First-principles data

Calculations on YSc3C2S2 (P3m1, trigonal) with r2SCAN meta-GGA yield a mean Y Bader volume of 13.7 Å3, a mean Sc Bader volume of 10.0 Å3, a mean C Bader volume of 18.9 Å3 and a mean S Bader volume of 24.5 Å3.

With r2SCAN meta-GGA, we obtain for HfNbAu6 (C2/m, monoclinic) a mean Hf Bader volume of 12.8 Å3, a mean Nb Bader volume of 13.7 Å3 and a mean Au Bader volume of 19.2 Å3.

With r2SCAN meta-GGA, we obtain for Zr5Ge2As (I4/mcm) a mean Zr Bader volume of 17.2 Å3, a mean Ge Bader volume of 22.4 Å3 and a mean As Bader volume of 26.1 Å3.

Calculations on SrPuN2 (P6_3/mmc, hexagonal) with r2SCAN meta-GGA yield a mean Sr Bader volume of 17.6 Å3, a mean Pu Bader volume of 17.3 Å3 and a mean N Bader volume of 15.5 Å3.

Calculations on Sn3(PO4)2 (stannous orthophosphate) (P2_1/c, monoclinic) with r2SCAN meta-GGA yield a mean Sn Bader volume of 27.4 Å3, a mean P Bader volume of 2.8 Å3 and a mean O Bader volume of 16.3 Å3.

With r2SCAN+rVV10, we obtain for C17H8Br2F4O2 (P-1, triclinic) a mean C Bader volume of 9.3 Å3, a mean H Bader volume of 6.2 Å3, a mean O Bader volume of 17.5 Å3, a mean Br Bader volume of 31.9 Å3 and a mean F Bader volume of 15.8 Å3.

Calculations on Mo2Pd6Pt (C2/m, monoclinic) with r2SCAN meta-GGA yield a mean Mo Bader volume of 13.2 Å3, a mean Pd Bader volume of 15.1 Å3 and a mean Pt Bader volume of 17.3 Å3.

Calculations on LiSrIn2Br5 (Cmc2_1, orthorhombic) with r2SCAN+rVV10 yield a mean Li Bader volume of 3.9 Å3, a mean Sr Bader volume of 19.3 Å3, a mean In Bader volume of 30.3 Å3 and a mean Br Bader volume of 39.5 Å3.